Computed values

With rVV10, we obtain for the (001) surface of Ni4Al (I4/m) (7.1 Å film) a work function of 5.0 eV. With RS-DDH, we obtain for Se substituting for I (3-fold site) in SrIn$_{2}$I$_{4}$ (C2/m) (substituted fraction x = 1/20) a calculated widest gap near the Fermi level of 1.859 eV, a net spin moment of the cell of 1 μB and a largest spin moment on one atom of 0.153 μB. With DFT (r2SCAN), we obtain for Ge substituting for Si in beta-KSiH3 (Pnma) (1 in 8) a calculated widest gap near the Fermi level of 2.750 eV and a calculated gap between filled and empty levels of 2.750 eV. Calculations on Cd substituting for Sb (4-fold site) in Sr$_{2}$Pd$_{4}$PSb$_{3}$ (P$\bar{4}$m2) (substituted fraction x = 1/12) with hybrid DFT (HSE06) (remark: doubtful: it includes the strain energy of another functional's geometry) yield a substitution energy of 0.7 eV. With DFT-PBEsol, we obtain for ordered Sr$_{0.5}$Ca$_{0.5}$Y$_2$O$_4$ (F$\bar{4}$3m, No. 216) a mean electron effective mass of 0.44 m_e. Calculations on the (11-20) surface of InGeTe2 (R-3m) (8.5 Å film) with DFT (LDA) (remark: doubtful: it includes the strain energy of another functional's geometry) yield a surface energy of 0.4 J/m2. Calculations on a neutral Ag-on-In antisite (site 1 of 2) in Ag12In3Sn (Fmmm) (32-atom cell) with r2SCAN+D3(BJ) yield a density of states within about 0.4 eV of the Fermi level of 0.300 states/eV per atom. Calculations on MgY$_{2}$S$_{3}$ (110) (I4/mmm) (10.7-Å-thick slab) with DFT (r2SCAN) yield a surface energy of 0.7 J/m2. Calculations on a sheet of Zr6PS9Te2 (middle pair) with DFT-PBEsol (remark: doubtful: the reference from which the result counts may be unsound) yield an interaction energy of the pair (negative for attraction) of -0.318 eV. With r2SCAN+D3(BJ), we obtain for Mo substituting for Nb in Ca$_{2}$LaNbO$_{6}$ (Pc) (substituted fraction x = 1/4) a calculated widest gap near the Fermi level of 2.419 eV and a calculated gap between filled and empty levels of 0.559 eV. Calculations on neutral interstitial H in BaIrPdO$_{6}$ (P312) (27 atoms per supercell, pure elements as reference) with DFT (r2SCAN) yield a formation energy of -1.1 eV. Calculations on a neutral Ag-on-Y antisite in Ca3Y3AgS8 (R-3m) (30-atom cell) with SOGGA11-X yield a calculated gap between filled and empty levels of 1.930 eV. Calculations on Tl substituting for Hg in Rb6HgS4 (P63mc) (1 in 4) with DFT (r2SCAN) yield a lattice constant a of 10.46 Å, a lattice constant c of 8.011 Å, a mean distance from the doped site to its 4 nearest neighbours of 2.776 Å and a change in volume per atom of 1.146 %. Calculations on neutral Ga on the Hf site (next to 10 Cu, 2 Ga and 2 Hf) in Hf$_{2}$Cu$_{3}$Ga (Fmmm) (36 atoms per supercell, pure elements as reference) with BEEF-vdW (remark: doubtful: it includes the strain energy of another functional's geometry) yield a formation energy of 0.7 eV. Calculations on SrOs$_{2}$O$_{6}$ (10$\bar{1}$1) (P$\bar{3}$1m) (3.4-Å-thick slab) with DFT-PBEsol yield a surface energy of 0.7 J/m2. With mBEEF, we obtain for HfAuIn (Cmcm) (remark: doubtful: it includes the strain energy of another functional's geometry) a formation energy of -0.4 eV/atom.